Computed values

Compound; Case; Method; Remark; Log10 of the rate constant of crossing the barrier in s⁻¹ (from the adsorbed state, 800 °C); Log10 of the rate constant of crossing the barrier in s⁻¹ (from the adsorbed state, 1000 °C)
otherwise bare Si(001)-2×1 surface with a full top layer of Ge atoms; reaction PH3(g) → PH2* + H* (dissociative adsorption) at the two atoms of one dimer (bare Ge and bare Ge), surface cell area 2.36 nm²; transition-state theory on r²SCAN+rVV10; this method missed its lab check on barriers; 8.5; 9.1